Simulation summary

Calculations on BiSb2Au3F18 (Immm) with r²SCAN (remark: doubtful: it includes the strain energy of another functional's geometry) yield an alloy formation enthalpy from the Fm-3m parent compounds SbAuF6 and BiAuF6 of -26.66 meV atom⁻¹.